Calculated properties

We ran transition-state theory on rev-vdW-DF2//r2SCAN+rVV10 on the reaction O-H* + MoCp2H2 → O-MoH(C5H5)2* + H2 (MoCp2H2 = bis(cyclopentadienyl)dihydridomolybdenum) on amorphous SiO2 surface with an OH density of 4.1 nm⁻² (1.45 nm² cell, gas at 10 Pa) (remark: this method missed its lab check on sticking probabilities; a higher saddle may lie on the way; one patch of a glass that a learned potential made; the adsorbed and transition states count from slightly different forms of the surface; the reference surface relaxed to a lower form; the slab has a lower form; the surface rearranged as it relaxed) and found that its log10(net TOF / s⁻¹) at 150 °C, without competing reactions is -3.3, its log10(net TOF / s⁻¹) at 250 °C, without competing reactions is -2.7, its log10(net TOF / s⁻¹) at 350 °C, without competing reactions is -2.3 and its log10(net TOF / s⁻¹) at 450 °C, without competing reactions is -2.0.